According to r²SCAN, Ti2PdRhZn2In2 (P-4m2) (remark: without LO-TO splitting) has a highest zone-center phonon frequency of 246 cm-1.